r²SCAN on r²SCAN+rVV10 geometries predicts that a Pt atom (in C2H6Pt; bonded to 2 C, and to 2 Si and 2 Ni of the surface) of reacted Pt(MeCp)Me3 (split into C2H6Pt (on Ni and Si), C6H7 (on Ni and Si) and CH3 (on Si)) on bare NiSi(010), in the setting Pnma, whose b is the shortest axis (coverage 0.89 per nm²) (remark: the thin slab distorts; the surface is metastable, as it has a lower form; other products may be lower) has a Bader effective charge of platinum in the ground state of -0.64 e, a Bader charge on Pt in the core-hole state, including the charge of the hole of -0.52 e and a Bader electrons gained by the adsorbate upon core-hole creation (overestimates the charge transfer) of 0.86.
r2SCAN meta-GGA predicts that platinum at the nitrogen position in Ti2CN (No. 141) (alloy with ordered site occupancies) has a QTAIM atomic charge q(Pt) of -1.19 e, a Pt site moment, m(Pt) of 0 μB, a trace of the relaxation volume tensor of 17.3 Å³, a nearest Pt–Ti separation of 2.38 angstrom, a nearest Pt–C separation of 3.04 angstrom and a nearest Pt–N separation of 3.06 angstrom.
r2SCAN meta-GGA gives an extra Pt atom in amorphous Ti42Si8N50 (relaxed from the largest voids, mean over sites) (remark: a learned potential made the glass) a Bader partial charge of platinum at rest, not at the saddle point of -1.30 e, an atomic volume of Pt at its relaxed site from Bader analysis of 26.2 Å³, a magnetic moment of Pt at rest (not at a saddle point) of 0 μB and a shortest interatomic distance from Pt after relaxation of 2.29 angstrom.
r2SCAN meta-GGA predicts that platinum interstitial migration in MoC (No. 187) has a Bader charge on Pt in the most stable configuration of -0.63 e, a magnetic moment of the platinum atom in the minimum-energy configuration of 0 μB, a relaxation volume in the lowest-energy state of 21.2 Å³, a shortest Pt-C distance in the lowest-energy state of 2.01 angstrom and a shortest Pt-Mo distance in the lowest-energy state of 2.36 angstrom.